DFT results

- unsupported 6-cation-layer (010) slab cleaved from ferroelectric o-Hf0.5Zr0.5O2 (Pca21), polar axis c, alternating Hf and Zr cation planes, 2×1 surface supercell, unpassivated, 2 Gd_Hf + 1 V_O per 53 Å² cell, dopants in the middle layers: r²SCAN on r²SCAN+rVV10 geometries (remark: not checked against measurements; the doped film is only metastable; includes a rearrangement of a face) solution energy with chemical potentials set by bixbyite-type Gd2O3 and m-HfO2 -0.162 eV per Gd, absolute change in vacuum-level offset upon doping 0.10 eV